We ran r²SCAN on interstitial Cr in zinc-blende GeSi in F-43m (ordered model, charge +1, 5 unpaired electrons) and found that its distance from Cr to Si (the 4 nearest Si) is 2.51 Å, its stretching force constant between Cr and Si (the 4 nearest Si) is 4.1 eV/Å², its distance from Cr to Ge (the 6 nearest Ge) is 2.82 Å and its stretching force constant between Cr and Ge (the 6 nearest Ge) is 1.4 eV/Å².